First-principles data

When MoSb₂ (Pnnm, no. 58) (+1.6% biaxial strain in the (001) plane) is calculated with PBEsol, the average in-plane stress (tensile positive) is 0.102 GPa.
We ran MACE-MPA-0 (machine-learned potential) on In₄Ga₄N₃As₅ (P3m1, no. 156) and found that its softest optical mode frequency at q = 0 (negative if unstable) is -40.42 cm-1.
We ran PBE on NaFeMnO₄ (Imma, no. 74) (+1.5% uniaxial strain along [001], other dimensions held) and found that its calculated band-gap energy is 0.0 eV.
When TiNbGe₂Si₂ (F222, no. 22) (+2% uniaxial strain along [010]) is calculated with LAK, the average DOS within approximately ±0.2 eV of the Fermi level is 0.263 states/eV per atom.
When hcp Cu (P63/mmc) (-2.4% biaxial strain in the (11-20) plane) is calculated with ADP (force field), the softest optical mode frequency at q = 0 (negative if unstable) is 114.0 cm-1.
We ran PBE on Cd7SSe2Te4 (Cm) (+1.6% biaxial strain in the (001) plane) and found that its atomic volume is 33 A^3/atom.
When Mg₂ZnO₃ (P3̄m1, no. 164) (+1% biaxial strain in the (0001) plane) is calculated with LDA, the atomic volume is 9 A^3/atom.
We ran PBE on MgCoGa₄ (I4/mcm, no. 140) and found that its a-axis length is 6.249 angstrom and its lattice constant c is 10.34 angstrom.
We ran CHGNet 0.3.0 (machine-learned potential) on NbMoC₂ (Pmm2, no. 25) (-0.5% biaxial strain in the (001) plane) and found that its ΔE vs. the undeformed cell is 0.526 meV/atom and its average in-plane stress (tensile positive) is -1.789 GPa.
When bismuth antimonide (R3m, no. 160) is calculated with rSCAN (remark: doubtful: it includes the strain energy of another functional's geometry), the ΔE_f is 0.0 eV per atom.
We ran PBEsol on ZrNbGe4 (F222) and found that its atomic volume is 17 A^3/atom.
We ran HSE06@PBE on tetragonal YOCl (P4/nmm) (+3% biaxial strain in the (110) plane) and found that its calculated band-gap energy is 6.5 eV.
When ZrTiTa₂Ir₄Si₄ (Pm, no. 6) (-3% biaxial strain in the (001) plane) is calculated with r2SCAN+rVV10, the calculated band-gap energy is 0.0 eV.
When CrTi₃MoN₅ (I4mm, no. 107) is calculated with PBEsol (remark: not the ground state), the ΔE_f is -1.3 eV per atom.
When NaMoS₃ (Pm3̄m, no. 221) is calculated with PBE, the atomic volume is 21 A^3/atom.
When Cd₆SSe₅ (R3, no. 146) is calculated with SevenNet-l3i5 (machine-learned potential), the ΔE_f is -0.6 eV per atom.